## HfSnSe(201) surface [P4/nmm]
DFT-r2SCAN results
work function Φ: 4.59 eV

## Pd13Al2(13-2) surface [C2/m]
DFT-PBEsol results
specific surface energy: 1.65 J m⁻²

## AlTeI [Pnnm], (010) surface
r2SCAN+rVV10 results
E_vac − E_VBM: 6.16 eV

## vanadium hemicarbide (V2C) [P-3m1], isolated Cd solute atom
DFT-r2SCAN results
ΔH_sol(Cd on V site): 3.50 eV
enthalpy of solution of Cd substituting for V at the solubility limit: 3.50 eV
ΔV per Cd-for-V substitution: 6.6 Å^3
Cd–vacancy binding energy for Cd on the V site: 1.70 eV

## Ca3MnO4(31-1) surface [C2/m]
r2SCAN+U results
adsorption energy for H2O bound to a cationic metal or metalloid centre: -1.21 eV
adsorption energy for CO bound to a cationic metal or metalloid centre: -0.26 eV
E_ads(CO) − E_ads(H2O) on a metal or metalloid ion: 0.95 eV

## Zr2Au3Al4 [Cmce]
DFT-r2SCAN results
ΔHf: -0.61 eV atom⁻¹

## Li4NpO5 [I4/m]
DFT-HSE06 results
net magnetic moment μ: 0.00 μB/atom

## Hf3Ru3SiP2 [P-62m]
DFT-r2SCAN results
ΔHf: -1.14 eV atom⁻¹

## Sr2Ag2Al(100) surface [Immm]
DFT-r2SCAN results
specific surface energy: 0.63 J m⁻²

## CoNi3Si8 [Pm-3m]
DFT-r2SCAN results
G: 86 GPa
Young's modulus: 222 GPa

## magnesium thioindate (MgIn2S4) [Fd-3m]
the study of doping limits (r2SCAN+rVV10, against HSE06's band edges) results
upper limit of the Fermi level under n-type doping, measured down from the CBM: 0.20 eV
p-type doping limit above the VBM: 1.31 eV
max(n-type doping limit below CBM, p-type doping limit above VBM): 1.31 eV

## tulameenite (FePt2Cu), (111) surface plane
DFT-r2SCAN results
work function Φ: 5.14 eV